Formula, Space group, System, Theory, Remark, Highest optical phonon frequency at Γ [cm^-1]
Sn4S5, I4/m, -1.2% biaxial strain in the (110) plane, PET-OMAD-S (machine-learned potential), without LO-TO splitting, 218
Ag2CdPbSe2Te2, #42, -, DFT (r2SCAN), without LO-TO splitting, 165
SeOF2, P21/m, at 4 GPa, HSE06+D3, without LO-TO splitting, 1050
Sc2Zn2Sn, Cmmm, -, hybrid DFT (HSE06), without LO-TO splitting, 251
monoclinic disilver carbonate, -, under 4 GPa pressure, DFT (PBEsol), without LO-TO splitting, 1522
Sr2CuInO3S, #129, "(001) biaxial strain, ε = +1.6%", hybrid DFT (HSE06), without LO-TO splitting, 625
pseudowollastonite-type strontium metasilicate, -, -, DFT (PBEsol), without LO-TO splitting, 1122
CaB2HfO6, #167, -, HISS+SOC, without LO-TO splitting, 1305
ZrAlSe, #129, -, DFT (PBEsol), without LO-TO splitting, 386
TiSiO4 (titanium orthosilicate), #119, -, PBEsol+U, without LO-TO splitting, 805
CoInSi, #11, "(010) biaxial strain, ε = +1%", DFT (PBEsol), without LO-TO splitting, 401
CdPbF6, #148, in the MgPbF6 lattice, hybrid DFT (HSE06), without LO-TO splitting, 574
Zr3N2, #166, under 1.5 GPa pressure, PET-OMat-S (machine-learned potential), without LO-TO splitting, 463
Hf3Ti2In, #65, -, MACE-MPA-0 (machine-learned potential), without LO-TO splitting, 180
FeAlGe, #129, -, DFT (r2SCAN), without LO-TO splitting, 372
Rb2MgSiSe4, #121, -, DFT (r2SCAN), without LO-TO splitting, 417